Simulation summary

With SCAN, we obtain for body-centered cubic Nb (+3.6% shear strain between [110] and [001]) an average DOS within approximately ±0.2 eV of the Fermi level of 1.486 states/eV per atom and an avg. Fermi velocity v_F of 5.723 10⁵ m/s. With DFT-LDA, we obtain for YRh2B2C in I4/mmm (at 20 GPa) an average DOS within approximately ±0.2 eV of the Fermi level of 0.316 states/eV per atom.